Relaxed structures from a DFT study of P on Ge's site next to a vacancy of Ge in Ge (Fd-3m); at the measured lattice

They can include metastable forms, forms that only their symmetry keeps from distorting, and reference structures, such as a clean host or a free molecule. Many lattices were held, and may come from another functional. Learned potentials proposed many of the starting structures, and made any amorphous part.

A supercell with the defect (214 Ge and 1 P atoms, net moment 1 μB), relaxed in HSE06:
215
Lattice="-16.9712 0.0001 0 -0.0001 16.9732 0 0 0 -16.9735" pbc="T T T"
Ge -16.527 11.941 -16.59
Ge -16.27 0.71 -16.271
Ge -10.614 0.698 -16.268
Ge -4.959 0.716 -16.261
Ge -7.786 3.543 -16.261
Ge -2.125 3.538 -16.263
Ge -13.454 3.555 -16.267
Ge -16.302 6.41 -16.28
Ge -10.62 6.378 -16.268
Ge -13.47 9.198 -16.29
Ge -7.775 9.194 -16.263
P -2.057 9.256 -16.329
Ge -10.616 12.016 -16.276
Ge -4.896 11.989 -16.272
Ge -13.46 14.835 -16.277
Ge -7.762 14.828 -16.263
Ge -4.952 6.357 -16.235
Ge -2.142 14.88 -16.248
Ge -15.006 10.625 -15.021
Ge -12.034 2.125 -14.859
Ge -0.71 2.123 -14.853
Ge -14.882 4.981 -14.862
Ge -9.209 4.955 -14.851
Ge -12.043 7.795 -14.861
Ge -0.826 7.81 -14.897
Ge -3.496 10.496 -14.893
Ge -9.196 10.609 -14.858
Ge -12.043 13.425 -14.871
Ge -6.331 13.409 -14.856
Ge -0.715 13.394 -14.934
Ge -9.194 16.249 -14.859
Ge -14.86 16.259 -14.863
Ge -6.381 2.122 -14.846
Ge -3.552 4.927 -14.835
Ge -6.381 7.768 -14.84
Ge -3.549 16.289 -14.838
Ge -16.319 9.207 -13.505
Ge -13.527 12.011 -13.528
Ge -2.119 11.989 -13.489
Ge -16.275 14.82 -13.476
Ge -13.443 0.703 -13.443
Ge -7.789 0.696 -13.436
Ge -2.126 0.716 -13.428
Ge -16.271 3.544 -13.441
Ge -10.619 3.534 -13.439
Ge -4.966 3.521 -13.42
Ge -13.45 6.374 -13.447
Ge -7.798 6.36 -13.427
Ge -2.153 6.356 -13.435
Ge -10.62 9.198 -13.446
Ge -4.953 9.167 -13.434
Ge -7.773 12.015 -13.443
Ge -10.62 14.838 -13.445
Ge -4.949 14.847 -13.437
Ge -14.883 7.797 -12.067
Ge -12.072 10.61 -12.075
Ge -3.531 13.41 -12.053
Ge -14.856 2.123 -12.031
Ge -9.198 2.12 -12.025
Ge -3.54 2.12 -12.007
Ge -12.032 4.956 -12.029
Ge -6.374 4.952 -12.014
Ge -0.713 4.957 -12.028
Ge -9.206 7.784 -12.02
Ge -3.547 7.768 -12.006
Ge -6.357 10.604 -12.029
Ge -0.713 10.61 -12.038
Ge -14.865 13.426 -12.047
Ge -9.193 13.429 -12.032
Ge -0.714 16.246 -12.045
Ge -12.025 16.262 -12.031
Ge -6.366 16.258 -12.021
Ge -16.267 0.696 -10.621
Ge -10.61 0.704 -10.61
Ge -4.951 0.696 -10.599
Ge -13.442 3.537 -10.611
Ge -7.785 3.532 -10.603
Ge -2.127 3.543 -10.601
Ge -16.273 6.38 -10.622
Ge -10.617 6.366 -10.608
Ge -4.96 6.36 -10.589
Ge -13.461 9.197 -10.632
Ge -7.776 9.192 -10.61
Ge -2.123 9.194 -10.612
Ge -16.272 12.018 -10.615
Ge -10.627 12.017 -10.633
Ge -4.945 12.015 -10.612
Ge -13.442 14.841 -10.624
Ge -7.78 14.844 -10.605
Ge -2.123 14.83 -10.624
Ge -12.023 2.123 -9.199
Ge -6.363 2.119 -9.19
Ge -0.711 2.116 -9.198
Ge -14.855 4.963 -9.206
Ge -9.195 4.954 -9.192
Ge -3.536 4.956 -9.177
Ge -12.032 7.788 -9.205
Ge -6.367 7.784 -9.179
Ge -0.708 7.788 -9.193
Ge -14.854 10.61 -9.198
Ge -9.188 10.605 -9.197
Ge -3.53 10.609 -9.191
Ge -12.021 13.434 -9.204
Ge -6.355 13.428 -9.192
Ge -0.707 13.433 -9.195
Ge -3.53 16.249 -9.193
Ge -14.853 16.261 -9.206
Ge -9.191 16.263 -9.196
Ge -13.435 0.703 -7.788
Ge -7.777 0.704 -7.776
Ge -2.119 0.698 -7.772
Ge -16.265 3.545 -7.786
Ge -10.608 3.536 -7.779
Ge -4.949 3.534 -7.768
Ge -13.439 6.37 -7.783
Ge -7.78 6.366 -7.77
Ge -2.118 6.377 -7.765
Ge -16.267 9.199 -7.774
Ge -10.605 9.194 -7.781
Ge -4.941 9.197 -7.766
Ge -13.434 12.022 -7.783
Ge -7.754 12.018 -7.759
Ge -2.113 12.015 -7.771
Ge -16.263 14.85 -7.783
Ge -10.602 14.846 -7.783
Ge -4.943 14.838 -7.766
Ge -14.845 2.13 -6.381
Ge -9.189 2.123 -6.364
Ge -3.529 2.125 -6.353
Ge -12.018 4.958 -6.37
Ge -6.358 4.956 -6.354
Ge -0.706 4.962 -6.355
Ge -14.852 7.783 -6.361
Ge -9.182 7.788 -6.355
Ge -12.019 10.61 -6.366
Ge -14.843 13.442 -6.371
Ge -9.182 13.433 -6.365
Ge -12.014 16.267 -6.372
Ge -6.357 16.261 -6.362
Ge -0.699 16.256 -6.355
Ge -3.526 7.795 -6.342
Ge -6.312 10.609 -6.314
Ge -0.693 10.616 -6.346
Ge -3.518 13.424 -6.343
Ge -16.26 0.722 -4.962
Ge -10.599 0.703 -4.95
Ge -13.429 3.535 -4.957
Ge -10.601 12.02 -4.953
Ge -13.43 14.859 -4.958
Ge -4.945 0.704 -4.943
Ge -7.775 3.537 -4.945
Ge -2.122 3.554 -4.932
Ge -16.259 6.377 -4.928
Ge -10.604 6.37 -4.947
Ge -4.941 6.374 -4.936
Ge -13.438 9.196 -4.949
Ge -7.754 9.196 -4.926
Ge -2.097 9.2 -4.914
Ge -16.244 12.035 -4.94
Ge -4.859 12.01 -4.859
Ge -7.763 14.841 -4.944
Ge -2.111 14.835 -4.927
Ge -14.83 16.299 -3.556
Ge -12.007 2.129 -3.539
Ge -6.356 2.124 -3.529
Ge -0.705 2.126 -3.537
Ge -14.847 4.946 -3.54
Ge -9.18 4.963 -3.531
Ge -3.525 4.98 -3.506
Ge -12.026 7.784 -3.534
Ge -6.32 7.797 -3.502
Ge -0.67 7.825 -3.484
Ge -14.871 10.588 -3.518
Ge -9.188 10.61 -3.533
Ge -12.015 13.442 -3.545
Ge -6.34 13.425 -3.521
Ge -0.688 13.417 -3.492
Ge -9.18 16.261 -3.534
Ge -3.525 16.26 -3.527
Ge -3.365 10.628 -3.378
Ge -16.236 14.887 -2.153
Ge -13.425 0.721 -2.125
Ge -7.765 0.697 -2.117
Ge -2.117 0.711 -2.116
Ge -16.266 3.538 -2.121
Ge -10.6 3.544 -2.121
Ge -4.945 3.544 -2.113
Ge -13.455 6.375 -2.128
Ge -7.765 6.379 -2.111
Ge -2.106 6.411 -2.083
Ge -10.612 9.199 -2.119
Ge -4.881 9.208 -2.067
Ge -13.446 12.034 -2.146
Ge -7.772 12.016 -2.114
Ge -10.604 14.849 -2.123
Ge -4.913 14.821 -2.112
Ge -16.378 9.361 -2.005
Ge -1.791 11.937 -1.85
Ge -14.85 2.126 -0.709
Ge -9.189 2.116 -0.703
Ge -3.535 2.124 -0.704
Ge -12.029 4.962 -0.708
Ge -6.359 4.957 -0.7
Ge -0.708 4.953 -0.707
Ge -14.899 7.822 -0.745
Ge -9.194 7.788 -0.706
Ge -12.041 10.616 -0.721
Ge -6.35 10.608 -0.701
Ge -14.893 13.42 -0.733
Ge -9.191 13.433 -0.708
Ge -3.454 13.395 -0.704
Ge -6.342 16.247 -0.699
Ge -12.032 16.256 -0.716
Ge -0.703 16.26 -0.713
Ge -3.49 7.811 -0.588
